{"formula": "4H-SiC", "sg": "P63mc", "case": "B on C's site next to Mg on Si's site, 4H polytype, charge 0, spin 1/2, on the hexagonal site of Si and the quasi-cubic site of C, about C1 symmetry, nucleus: C with 3 Si at 1.86 Å and 1 Mg at 2.15 Å, with the most spin", "xc": "r2SCAN on HSE06 geometries", "remark": "this charge is never the stable one; in a test radical the isotropic part was over 25% off the all-electron value", "¹³C isotropic hyperfine parameter a_iso [MHz]": 60.0, "¹³C anisotropic hyperfine parameter b (A∥ = a + 2b) [MHz]": 39.7}
{"formula": "wurtzite gallium nitride", "sg": "P63mc, hexagonal", "case": "nearest-neighbor As_N–As_N pair, spin state with total moment 0 μB for defect charge +2 and 1 μB for defect charge +1", "xc": "DD-r2SCAN", "(2+/+) charge transition level above the VBM [eV]": 1.24, "(2+/+) charge transition level below the CBM [eV]": 2.45}
{"formula": "Ni at the (114)[1-10] Σ9 STGB of bcc W", "case": "substitutional at W site, 4.69 solute atoms/nm²", "xc": "r²SCAN", "shortest nickel-tungsten distance [Å]": 2.42, "Bader-analysis charge state of the nickel solute (negative = electrons gained) [e]": -0.68, "dilation normal to the GB plane relative to the clean GB [Å]": -0.38}
{"formula": "t-PbTiO3(001) (space group P4mm) between Ru-terminated RuAl(001) electrodes in short circuit", "case": "16 cation planes thick, ending in TiO2 below and PbO above, CsCl-type RuAl strained to fit the film, abrupt single-domain model, at the top electrode", "xc": "spin-polarized r2SCAN+rVV10 on geometries relaxed without spin", "remark": "the same calculation in r2SCAN+rVV10 missed its lab check; the electrode is strained by up to 8.0%; carriers spilled into the film in r2SCAN+rVV10, so barriers and fields reflect a pinned band edge, not the interface; includes any change in the interface's bonding", "ferroelectric modulation of the electron barrier height (polarisation away from minus towards the electrode) [eV]": -0.20}
{"formula": "gaseous CrO2(OEt)2", "case": "name: diethoxodioxochromium", "xc": "ωB97M-V//ωB97X-D3(BJ)", "remark": "not checked against measurements; the double hybrid and the other functionals disagree; the ion is at best metastable", "AIE [eV]": 9.74}
{"formula": "α-alumina", "case": "Ru_Al, charge +2, spin 3/2, about C3 symmetry, nucleus: Al with 6 O at 1.82 to 2.05 Å, 3.6 Å from the atom with the most spin, mean of 3 alike", "xc": "HSE", "aluminum-27 nuclear quadrupole coupling eQV_zz/h [MHz]": 4.07, "η_EFG": 0.05, "local spin population from Voronoi analysis [electrons]": 0.004, "integrated p spin density inside the atomic PAW sphere [electrons]": 0.001, "d-projected spin magnetization within the atom's PAW sphere [electrons]": 0.001}
{"formula": "reaction Sc(N(CH3)2)3* → Sc(CH3NCH2)(N(CH3)2)2* + H* on Al/Sc-terminated Al3Sc(111) precovered with 3.4 N(CH3)2 per nm²", "case": "slab cell with a surface area of 2.03 nm²", "xc": "harmonic transition-state theory on r2SCAN+rVV10//rev-vdW-DF2", "remark": "the same calculation in rev-vdW-DF2 missed its lab check on clean surfaces' barriers; the layer rearranges into a higher form than its reference, and a lower one may exist; an adsorbed state may be short-lived; the surface itself rearranges; may be too fast, as any rise to the separated fragments isn't counted", "lg(k_fwd/s⁻¹) at 200 °C": 4.6, "lg(k_fwd/s⁻¹) at 300 °C": 6.0, "lg(k_fwd/s⁻¹) at 400 °C": 6.9}
{"formula": "SiH2I2* → SiH2I* + I* on Cl-precovered Co/Si-terminated CoSi(100) (8.5 Cl/nm²)", "case": "slab cell with a surface area of 1.17 nm²", "xc": "optB88-vdW//rev-vdW-DF2", "remark": "the same calculation in rev-vdW-DF2 missed its lab check on clean surfaces' barriers; the saddle has no imaginary mode on a rigid slab; the surface itself rearranges; the layer rearranges into a higher form than its reference, and a lower one may exist; the barrier may be too low, as DFT didn't follow the whole path; it binds differently on the clean surface", "ΔEa,app (covered − clean), with gas-phase reference states [eV]": 4.38}